Calculated properties

Compound; Space group; Case; experimental value; Functional; Remark; Result
TiSi; Fm-3m, cubic; (110) slab, 10.7 Å slab; -; DFT (PBEsol); -; surface energy 2.2 J/m²
ε-Ag3Sn; Pmmn; (100) surface, 9.6 Å film; -; WC; doubtful: it includes the strain energy of another functional's geometry; surface energy 0.7 J/m²
ordered GaSb0.5P0.5; P-4m2, tetragonal; -; -; DFT (PBE); -; "density 4.821 g/cm³; mean distance to the nearest neighbour 2.496 Å; mean distance from Sb to its 4 nearest neighbours 2.631 Å; mean distance from P to its 4 nearest neighbours 2.451 Å"
GeSSe; -; neutral Se-on-S antisite in a sheet, 48-atom cell; -; HSE06@PBE; doubtful; ionization potential 6.4 eV
ordered Hf0.6Zr0.4S2; C2/m, monoclinic; -; -; vdW-DF-C09; doubtful: it includes the strain energy of another functional's geometry; energy of formation -1.9 eV per atom
FePd; R-3m, rhombohedral; -; FePd (P4/mmm): ordered moment 2.9 μB (for Fe, neutron diffraction); DFT-LDA; -; "density of states within about 0.2 eV of the Fermi level 0.858 states/eV per atom; mean Fermi velocity 3.844 10⁵ m/s; spin polarisation near the Fermi level -65.93 %; largest spin moment on one atom 2.774 μB"
ordered MnP0.5As0.5; Pmc2_1, orthorhombic; (010) slab, 17.7 Å slab; -; DFT (PBEsol); -; net moment 0.8 μB per atom
Zr3NbMo2N6; Cm, monoclinic; -; -; optB88-vdW; -; density of states within about 0.4 eV of the Fermi level 0.291 states/eV per atom
HfGeTe4; Cmc2_1, orthorhombic; (110) slab, 3.8 Å slab; -; DFT-LDA; -; electron affinity 4.1 eV
TiFeO3; R3c, rhombohedral; neutral v_Ti defect, 40-site supercell, all Δμ = 0 relative to the elemental phases; -; DFT (PBE); -; defect formation energy 4.8 eV
ordered Ge0.75Si0.25; P6_3mc, hexagonal; (10-10) slab, H-terminated 6.9 Å slab; -; HSE06 hybrid DFT; -; ionization potential 5.0 eV
AgCu2Sn; P-6m2; -; -; r2SCAN meta-GGA; -; calculated band gap 0.0 eV